Computed values

r2SCAN meta-GGA gives the (110) surface of Cu2BS3 in Cc (ending in CuS over CuS and S) a workfunction of 5.36 eV.
DD-RSH-CAM predicts that Si on the Al site (Si_Al) in chalcopyrite InAlAs2 has a trap level Et − Ev (+1/0) of 1.79 eV and a trap depth Ec − Et (+1/0) of 0.00 eV.
r2SCAN meta-GGA gives Ag3AuF12 in P-1 a formation energy per atom of -1.19 eV atom⁻¹.
r2SCAN meta-GGA gives the (100) face of Ta3Nb5 in P4/mmm (terminated by a half layer of Ta2Nb2, with TaNb3 beneath) an isotropic part of the surface stress tensor (positive for tension) of 1.6 N/m.
r2SCAN with HSE06 band edges predicts that Ru vacancy in RuP3 in P-1 (site 2i at 0.27 0.07 0.63, in the growth that favours it most) (remark: further charges may be stable) has a formation energy at the VBM for charge state -1 of 4.44 eV, a formation energy at the VBM for charge state -2 of 5.97 eV, a formation energy at the VBM for charge state -3 of 8.09 eV and a formation energy at the VBM for charge state -4 of 10.51 eV.
HSE06 hybrid DFT predicts that Si on the vanadium site (Si_V) in V2O5 (vanadium pentoxide) in C2/m has a trap level Et − Ev (+2/+1) of 1.27 eV, a trap depth Ec − Et (+2/+1) of 1.86 eV, a trap level Et − Ev (+1/0) of 1.77 eV, a trap depth Ec − Et (+1/0) of 1.37 eV, a trap level Et − Ev (0/-1) of 1.98 eV and a trap depth Ec − Et (0/-1) of 1.16 eV.
r2SCAN meta-GGA gives a self-trapped electron in Zn3WN4 in Pmn21 a polaron stabilization energy of 0.06 eV, an Ec − Et of 0.42 eV and a lattice deformation energy of 0.36 eV.
HSE06 hybrid DFT predicts that interstitial P (P_i) diffusion in Ga2O3 (gallium oxide) (β-phase, q = +3) (remark: this method missed its lab check) has a migration energy Em parallel to [0 1 0] of 2.11 eV.
r2SCAN with HSE06 band edges gives N on the Ga site (N_Ga) in InGa3N4 in P-43m a trap level Et − Ev (+2/0) of 0.92 eV, a trap depth Ec − Et (+2/0) of 1.22 eV, a trap level Et − Ev (0/-1) of 1.97 eV and a trap depth Ec − Et (0/-1) of 0.17 eV.
r2SCAN with HSE06 band edges gives Al on the C site (Al_C) in LiCa2C3H in P4/mbm (4g (0.36, 0.86, 0), in the defect's most favourable growth limit) a formation energy at the VBM for charge state -1 of 4.54 eV.
HSE06 hybrid DFT predicts that a randomly mixed alloy of LuInSi2O7 in C2/m has a computed bandgap energy of 5.26 eV.
r2SCAN with HSE06 band edges predicts that interstitial Sc in CaSc2O4 in Fd-3m (remark: further charges may be stable) has a trap level Et − Ev (+3/+2) of 4.58 eV and a trap depth Ec − Et (+3/+2) of 1.00 eV.
r2SCAN+rVV10 predicts that SbTeSe in C2/m has a monolayer ionization energy of 4.62 eV, a χ (monolayer) of 3.55 eV, a monolayer thickness t (top to bottom atomic plane) of 2.56 Å, a repeat distance per layer in the bulk of 5.83 Å and a minimum interlayer atom–atom distance of 3.37 Å.
r2SCAN with HSE06 band edges predicts that B on the Si site (B_Si) in Ca2Mg2GeSi in P4mm has a trap level Et − Ev (0/-1) of 0.01 eV and a trap depth Ec − Et (0/-1) of 0.48 eV.
r2SCAN with HSE06 band edges gives P on Si's site in Ca3Al3NbSi2O14 in P321 a trap level Et − Ev (+1/0) of 4.38 eV and a trap depth Ec − Et (+1/0) of 1.21 eV.
HSE06 hybrid DFT predicts that InSnF3 in Cm has a computed monolayer band gap of 3.87 eV.
HSE06 hybrid DFT predicts that Sb on the Ge site (Sb_Ge) in kyanite-type Al2GeO5 (site multiplicity 2, Wyckoff letter i, coordinates 0.21, 0.7, 0.07) has a trap level Et − Ev (+1/0) of 3.97 eV, a trap depth Ec − Et (+1/0) of 2.07 eV, a trap level Et − Ev (0/-1) of 4.34 eV and a trap depth Ec − Et (0/-1) of 1.70 eV.
r2SCAN with HSE06 band edges gives Cl on the O site (Cl_O) in LiHo3Ge2O8F2 in C2/c (on the 8f position with (x, y, z) = (0.16, 0.43, 0.37)) (remark: 4f levels left out) a trap level Et − Ev (+1/-1) of 4.09 eV and a trap depth Ec − Et (+1/-1) of 2.09 eV.
r2SCAN meta-GGA predicts that dilute O on the B site (O_B) in α-tungsten monoboride in I4_1/amd (remark: with a chemical potential of -0.72 eV for the replaced atom) has a solution energy E_sol (elemental solute reference) of 0.29 eV.
HSE06 hybrid DFT gives the complex formed by F on the O site and Sn on the Si site (F_O–Sn_Si) in low quartz (silica) (remark: the host may rearrange around F_O(0)) an Eb (positive means attraction) for neutral defects of 2.27 eV.
r2SCAN+rVV10 with HSE06 band edges gives a missing Se atom (v_Se) in SiSe2 (silicon diselenide) in I4/mcm a trap level Et − Ev (0/-1) of 2.33 eV and a trap depth Ec − Et (0/-1) of 0.17 eV.
r2SCAN+rVV10 gives the (0001) surface of TaS2 in P63/mmc (ending in S over Ta) a surface energy per unit area of 0.12 J/m².
HSE06 hybrid DFT predicts that Mg on Zr's site next to N on O's site in monoclinic ZrO2 in P21/c has a trap level Et − Ev (0/-3) of 2.52 eV and a trap depth Ec − Et (0/-3) of 2.68 eV.
r2SCAN meta-GGA predicts that the (10-11) face of Ba3In(BO3)3 in R-3 (terminated by a half layer of InO2, with 2 O beneath) has an In surface-atom displacement along the outward normal, referenced to the slab center of -0.22 Å.
r2SCAN meta-GGA gives the (001) surface of La2Si3O9 in C2/m (ending in half a plane of O over 2 O and Si) an O surface-atom displacement along the outward normal, referenced to the slab center of -0.33 Å.
r2SCAN with HSE06 band edges predicts that Zr on Ti's site in Pb3ZrTi2O9 in Cm (site 2a at 0.31 0 0.82, in the growth that favours it most) has a formation energy at the VBM for charge state +2 of 0.69 eV and a formation energy at the VBM for charge state 0 of 0.17 eV.
r2SCAN meta-GGA gives the (310) face of TaW in C2/m (TaW-terminated, with TaW beneath) a surface energy per unit area of 3.05 J/m².
HSE06 hybrid DFT predicts that the complex formed by As on the Si site and a missing Si atom (As_Si–v_Si) in zinc-blende SiGe in F-43m (ordered alloy) (remark: As_Si–v_Si(+1) can rearrange into a lower defect) has an Eb (positive means attraction) for Fermi level at the valence band maximum of 0.00 eV.
HSE06 hybrid DFT gives the complex formed by Se on the S site and Ti on the Mo site (Se_S–Ti_Mo) in 2H-molybdenum disulfide in P6_3/mmc an Eb (positive means attraction) for Fermi level at the valence band maximum of -0.05 eV, an Eb (positive means attraction) for Fermi level in the middle of the gap of -0.02 eV, an Eb (positive means attraction) for Fermi level at the conduction band minimum of -0.02 eV and an Eb (positive means attraction) for neutral defects of -0.05 eV.
r2SCAN with HSE06 band edges gives Al on the Mg site (Al_Mg) in MgZnO2 in Pmc2_1 (growth conditions giving the lowest defect formation energy) a formation energy with the Fermi level at midgap of -1.08 eV.
HSE06 hybrid DFT gives the (001) face of Mg3ZnO4 in Pmmm (terminated by a half layer of ZnO, with MgO beneath, from the bulk band edges) an ionization potential of 6.39 eV.
r2SCAN with HSE06 band edges gives O on the N site (O_N) in BeGeN2 in Pna2_1 (Wyckoff position 4a (0.07, 0.12, 0.37)) a ZPL energy for hole capture by the -1 charge state of 3.31 eV, an E_rel (h⁺ capture at q = -1) of 1.31 eV, a mean phonon energy ħω for hole capture at q = -1 of 57 meV, a Huang–Rhys factor (lower bound) for hole capture in the -1 charge state of 22.8, a classical barrier height Eb for nonradiative h⁺ capture at q = -1 of 0.77 eV and a PL band maximum ħω_max for radiative capture of a VBM hole in charge state -1 of 2.01 eV.